At the r2SCAN+rVV10 level, a slab model of the monoclinic Hf₀.₅Zr₀.₅O₂ (001) surface (P21/c, free-standing, 2 cation layers) (Hf planes alternating with Zr planes, H₂O coverage: 2 per 27 Å² cell on each face) (remark: not checked against measurements; sensitive to the arrangement of H) shows a magnitude of the difference between its faces' vacuum levels of 0.24 eV and a change in ionisation energy from the bare film (from the bulk band edge, mean of both faces) of -1.01 eV.
According to r2SCAN on r2SCAN+rVV10 geometries, a slab model of the monoclinic HfO₂ (100) surface (P21/c, free-standing, 6 cation layers) (27 Å² surface cell, 3 H₂O added to each of the top and bottom faces) (remark: not checked against measurements; some molecules are loosely bound and turn easily; sensitive to the arrangement of H) has a magnitude of the difference between its faces' vacuum levels of 1.23 eV.
According to r2SCAN+rVV10, a slab model of the monoclinic ZrO₂ (011) surface (P21/c, free-standing, 8 cation layers) (1 substitutional (NH)_O per 38 Å² of each surface) (remark: not checked against measurements; sensitive to the arrangement of H) has a magnitude of the difference between its faces' vacuum levels of 0.00 eV and a change in ionisation energy from the bare film (from the bulk band edge, mean of both faces) of 0.04 eV.